DFT results

DFT-r2SCAN gives an N vacancy with added Cl near the interface of Al2O3 on Al0.25Ga0.75N(0001) (1.5 Å into the Al0.25Ga0.75N from interface 1, the Ga face, (0001), of Al0.25Ga0.75N against Al2O3) (remark: one site in one model; the same calculation in HSE06 missed its lab check) a thermodynamic charge transition level ε(+2/0) referenced to the Al0.25Ga0.75N valence band maximum of 2.76 eV.
DFT-HSE06 predicts that a near-interface V_Ga for Si3N4 on polar-face Al0.25Ga0.75N (3.2 Å deep in Al0.25Ga0.75N, measured from interface 1 (metal-polar (0001) face of Al0.25Ga0.75N against Si3N4), 4 N neighbours) (remark: one site in one model; a metastable level; a broken-symmetry spin state; this method missed its lab check) has a thermodynamic charge transition level ε(+1/0) referenced to the Al0.25Ga0.75N valence band maximum of 0.92 eV, a conduction band minimum of Al0.25Ga0.75N minus the (+1/0) charge transition level of 2.80 eV, an E(+1/0) − EV, with EV of amorphous Si3N4 of 0.14 eV and an EC − Et (+1/0, a-Si3N4) of 4.30 eV.
DFT-HSE06 predicts that N_O near the interface of the SiO2-capped polar faces of Al0.25Ga0.75N (Al0.25Ga0.75N(000-1)/a-SiO2, N face, interface 2, 1.2 Å into a-SiO2, site coordinated by 2 Si) (remark: one site in one model; a metastable level; this method missed its lab check) has a thermodynamic charge transition level ε(0/-1) referenced to the Al0.25Ga0.75N valence band maximum of 1.84 eV, a conduction band minimum of Al0.25Ga0.75N minus the (0/-1) charge transition level of 1.88 eV, an E(0/-1) − EV, with EV of amorphous SiO2 of 2.70 eV and an EC − Et (0/-1, a-SiO2) of 4.77 eV.